| crystal | space group | system | method | remark | result |
|---|---|---|---|---|---|
| (010)-oriented Sc₂FeC₂ surface | No. 12 | 9.2 Å thin film | SevenNet-l3i5 (machine-learned potential) | - | surface energy 1.17 J/m2 |
| BaCa2Au2 | Cmc21 | - | r2SCAN+SOC | doubtful | density of states within about 0.2 eV of the Fermi level 0.651 states/eV per atom |
| MnFe₂ZnN | No. 123 | - | r2SCAN+rVV10 | - | net magnetic moment 1.62 μB/atom |
| (010)-oriented Co₄Ni surface | No. 71 | 5.2 Å thin film | HSE06 hybrid DFT | doubtful: the cells may be in different spin or electronic states, so their differences needn't come from the stated change | work function 4.27 eV |
| YAgSnTe3 | P21/m | (110) surface, 7.6 Å film | r2SCAN meta-GGA | - | ionization energy 5.20 eV |
| Ca₄MgAg₅ | No. 123 | hafnium incorporated on the calcium sublattice (8-fold site), substitution level 1/16 | DFT (PBEsol) | - | density of states within about 0.4 eV of the Fermi level 0.585 states/eV per atom |
| Ru3Rh | P-6m2 | - | rev-vdW-DF2 | - | density of states within about 0.4 eV of the Fermi level 0.959 states/eV per atom |
| ordered Sn₀.₅Ge₀.₅O₂ | No. 47 | lead incorporated on the tin sublattice (site 2 of 2), substitution level 1/6 | HSE06 hybrid DFT | doubtful: it includes the strain energy of another functional's geometry | substitution energy 3.47 eV |
| NdSbTe | No. 129 | - | HSE06 hybrid DFT | - | net magnetic moment 1.00 μB/atom |
| Cu2ZnSiS3Se | Cm | - | r2SCAN+D3(BJ) | doubtful: it includes the strain energy of another functional's geometry | formation energy -0.65 eV/atom |
| CrRh₂Se₄ | No. 2 | neutral selenium monovacancy (4-fold site), 28 atoms/cell | DFT (PBEsol) | - | density of states within about 0.4 eV of the Fermi level 0.580 states/eV per atom; spin polarisation near the Fermi level 3.82 %; net spin moment of the cell 0.177 μB; largest spin moment on one atom 2.771 μB |
| ordered GaTe₀.₅S₀.₅ | No. 12 | - | rVV10 | - | bulk modulus 28 GPa |